First-principles data

Q: What does optB88-vdW on rev-vdW-DF2 geometries give for an ordered monolayer of the carboxylic acid C13H23F3O2 (R-COOH → RCOO* + ½ H2, R = 12,12,12-trifluorododecyl) on clean copper (111) surface (surface density 4.55 molecules per nm², 1 in each cell) (remark: not checked against measurements; noisy by about 0.05 eV)?
A: The work function of the uncoated surface is 5.09 eV.